Computed values

[r2SCAN] monoclinic Ca2Mg2Ag3AuZn2 (space group #5): average bond length from Au to its 5 closest atoms = 2.705 Å, average bond length from Ag to its 5 closest atoms = 2.722 Å
[PET-MAD-S 1.6 (machine-learned potential)] rhombohedral Ba4N2FI (space group #166): formation energy per atom = -1.68 eV per atom
[LAK] tetragonal TiWCu (space group #129), +3.6% equibiaxial strain in (110): calculated band-gap energy = 0.00 eV
[r2SCAN] Be3Zn3S4Te2 (space group P3m1): density = 4.261 g/cm^3, average nearest-neighbor distance = 2.253 Å, unit-cell parameter a = 3.819 Å, cell length c = 18.72 Å, average Be-site bond length (4 nearest neighbors) = 2.318 Å